Simulation summary

formula  theory  result
excess hole in strained MgO (ε = −1%, +1%)  HSE with exact exchange tuned to Koopmans' condition for each design  self-trapping energy E$_{ST}$ 0.312 eV; migration barrier 0.121 eV; energy retained after loss of the hole 0.000 eV
hole in corundum-structured Ga$_{2}$O$_{3}$ under strains of +1% and 0%  VASP (tuned hybrid, single points)  self-trapping energy E$_{ST}$ 0.706 eV; migration barrier 0.270 eV; optical depth of the localised level 2.40 eV
single hole in the rutile polymorph of SnO$_{2}$ subjected to +0.7% and 0% strains  Ours   (PBEsol with a tuned U)  self-trapping energy E$_{ST}$ 0.155 eV; migration barrier 0.397 eV; optical depth of the localised level 1.52 eV
a hole in corundum Al2O3 at strains of −2.5% and −2%  VASP (tuned hybrid, single points)  self-trapping energy E$_{ST}$ 0.650 eV; migration barrier 0.267 eV; optical depth of the localised level 2.57 eV
a hole in corundum In2O3  HSE with exact exchange tuned to Koopmans' condition for each design  self-trapping energy E$_{ST}$ 0.425 eV; migration barrier 0.154 eV; optical depth of the localised level 1.62 eV; energy retained after loss of the hole 0.000 eV
hole polaron in rutile-type SiO$_{2}$  VASP (tuned hybrid, single points)  self-trapping energy E$_{ST}$ -0.123 eV; migration barrier 0.203 eV; optical depth of the localised level 1.69 eV